Calculated properties

Within MACE-MPA-0 (machine-learned potential), a (010) slab of ordered Ga0.5Al0.5Sb (Cm) (8.4 Å slab) is found to have a surface energy per unit area of 0.30 J m-2.
A (101) slab of bismuth oxytelluride (Bi2O2Te) (I4/mmm) (11.4 Å slab) was studied in GGA-PBEsol, where its ionization potential equals 3.99 eV.